DFT results

Compound	Space group	System	Method	Remark	Result
K2I3Cl	P-1	-	DFT-PBEsol	-	average distance between each I atom and its closest neighbour 3.008 Å
orthorhombic ordered GaAs0.8Sb0.2	Imm2	-	PET-OMAD-S (machine-learned potential)	-	incompressibility 60 GPa
trigonal ordered Ga0.625In0.375P	P3m1	-	DFT-r2SCAN	-	volume per atom 22.3 Å³ per atom
triclinic CsSiS3	P-1	-	DFT-PBEsol	-	calculated E_g 2.21 eV
orthorhombic LaIBr2	Cmc21	-	rVV10	-	minimum optical phonon frequency ω_min at the Γ point (imaginary modes negative) 47.16 cm-1
tetragonal LaTi2MgC	P4/mmm	-	DFT-HSE06	doubtful: the cells may be in different spin or electronic states, so their differences needn't come from the stated change	electronic density of states near the Fermi level (within about 0.2 eV) 0.746 states/eV per atom
tetragonal Cd3SnSe4	I-42m	-	DFT-HSE06	doubtful: it includes the strain energy of another functional's geometry	ΔE_f -0.58 eV/atom
InAl3P2As2	P-4m2	-1% uniaxial strain along [110]	DFT-r2SCAN	-	lattice parameter a 3.998 Å; unit-cell parameter c 11.40 Å; mass per unit volume 3.713 g/cm3; average nearest-neighbor distance 2.433 Å; shortest center-to-vertex distance in the Al coordination polyhedron 2.397 Å; longest Al–X distance (X = first-shell neighbor) 2.440 Å
orthorhombic CsCdCuSe2	Cmme	-	DFT-HSE06	-	mass per unit volume 5.016 g/cm3; average nearest-neighbor distance 2.649 Å; lattice parameter a 6.787 Å; lattice constant b 14.74 Å; unit-cell parameter c 6.177 Å; average distance from the Cd site to its 4 nearest neighbors 2.701 Å
tetragonal MnCuSe2	P-4m2	-	r2SCAN+rVV10	-	incompressibility 30 GPa
tetragonal SrPtTe	I41md	-	DFT-HSE06	-	shear modulus (VRH average) 21.66 GPa; VRH Young's modulus 58.89 GPa; elastic tensor component C11 107.4 GPa; elastic tensor component C12 33.81 GPa; elastic tensor component C13 54.54 GPa; elastic tensor component C33 144.2 GPa
cubic Zr2C	-	-	DFT-HSE06	doubtful: it includes the strain energy of another functional's geometry	ΔE_f -0.79 eV/atom